Calculated properties

At the r2SCAN meta-GGA level, Sr2Pd2Ga [Immm] shows a g(EF) of 0.42 per eV per atom.

At the r2SCAN meta-GGA level, Nb2Mn3Ni [P63/mmc, No. 194] shows a g(EF) of 0.95 per eV per atom.

At the r2SCAN meta-GGA level, Ag7TeSe3 [Cm, No. 8] shows a g(EF) of 0.52 per eV per atom.

According to r2SCAN meta-GGA, Pd8InSn2 [C2/m, No. 12] has a g(EF) of 0.43 per eV per atom.

According to r2SCAN meta-GGA, ScRuAl4 [Pmma, No. 51] has a g(EF) of 0.31 per eV per atom.

According to r2SCAN meta-GGA, La2IrInC [P4/mmm, No. 123] has a g(EF) of 0.61 per eV per atom.

At the r2SCAN meta-GGA level, Ca5IrAu2 [Pbam, No. 55] shows a g(EF) of 0.38 per eV per atom.

According to r2SCAN meta-GGA, Y4Mg3Ir [P4/mmm, No. 123] has a g(EF) of 0.80 per eV per atom.

According to r2SCAN meta-GGA, Zr4GaP [P4/mcc, No. 124] has a g(EF) of 0.54 per eV per atom.

At the r2SCAN meta-GGA level, CeNpN3 [Pnma, No. 62] shows a g(EF) of 0.46 per eV per atom.

At the r2SCAN meta-GGA level, Mg4AuGa3 [P4/mmm] shows a g(EF) of 0.29 per eV per atom.

At the r2SCAN+rVV10 level, RuI2Br [Amm2, No. 38] shows a g(EF) of 0.14 per eV per atom.